Calculated properties

Calculations on CH on Ni/Si-terminated NiSi(111) with 13.0 preadsorbed Si atoms per nm² (1.16 nm² cell) with rev-vdW-DF2 yield a nearest surface Si distance from adsorbate C of 1.91 Å and a C-H bond length of the adsorbed species of 1.10 Å. With rev-vdW-DF2, we obtain for CH3C(CH)CH* on the Si-terminated hexagonal MoSi2(10-11) surface a nearest surface Si distance from adsorbate C of 1.86 Å, a nearest surface Mo distance from adsorbate C of 2.38 Å, a longest C-H bond length in the adsorbate of 1.10 Å and a longest carbon-carbon bond length in the adsorbate of 1.51 Å. Calculations on cyclo[CCH2CHCHCHCHCHCH] on Si-terminated PtSi(011) (axes b < a < c) with rev-vdW-DF2 yield a nearest surface Si distance from adsorbate C of 1.87 Å and a longest carbon-carbon bond length in the adsorbate of 1.55 Å. Calculations on acetone adsorbed on bare CoSi2(111), ending in a Si-Co-Si trilayer (coverage 0.91 per nm², intact) with r2SCAN+rVV10 (remark: a bond of the surface opens) yield a minimum C-Si distance between adsorbate C and surface Si of 1.95 Å, a minimum O-Si distance between adsorbate O and surface Si of 1.67 Å and a largest Δd(C-O) on adsorption of 0.253 Å. Calculations on CH2CC/C49-TiSi2(021) (Si-terminated, a < c < b) with rev-vdW-DF2 yield a nearest surface Si distance from adsorbate C of 1.82 Å, a nearest surface Ti distance from adsorbate C of 2.32 Å, a longest carbon-carbon bond length in the adsorbate of 1.43 Å and a C-H bond length of the adsorbed species of 1.10 Å. With rev-vdW-DF2, we obtain for CH3NCH2CHN(CH2)CH3 adsorbed on the Co/Si termination of CoSi(100) a nearest surface Si distance from adsorbate C of 1.95 Å, a nearest surface Co distance from adsorbate N of 2.01 Å, a nearest surface Co distance from adsorbate C of 1.98 Å, a nearest surface Si distance from adsorbate N of 1.84 Å, a longest C-N bond length in the adsorbate of 1.50 Å and an intra-adsorbate C–C bond length of 1.52 Å. Calculations on adsorbed CH2NC on Si-terminated NiSi2(111) with rev-vdW-DF2 yield a nearest surface Si distance from adsorbate C of 1.83 Å, a nearest surface Ni distance from adsorbate C of 2.08 Å, a longest C-N bond length in the adsorbate of 1.45 Å and a longest C-H bond length in the adsorbate of 1.11 Å. With rev-vdW-DF2, we obtain for CHCCH adsorbed on Si-terminated IrSi(011) (axes b < a < c) a nearest surface Si distance from adsorbate C of 1.91 Å, a nearest surface Ir distance from adsorbate C of 2.10 Å, a C-H bond length of the adsorbed species of 1.10 Å and a longest carbon-carbon bond length in the adsorbate of 1.48 Å.